First-principles data

Al7 In1 N8 (space group Cm), In-site As, alloy with an ordered atomic arrangement by HSE -> d_min(As–N), q = +2 1.80 Å, As displacement from the ideal lattice site, charge state +2 0.03 Å, d_min(As–N), q = 0 1.90 Å, As displacement from the ideal lattice site, charge state 0 0.02 Å
w-AlN, interstitial As by r²SCAN (remark: this charge state isn't settled) -> d_min(As–N), q = +3 1.81 Å, d_min(As–N), q = +2 1.81 Å, d_min(As–N), q = 0 1.80 Å, d_min(As–N), q = -1 1.88 Å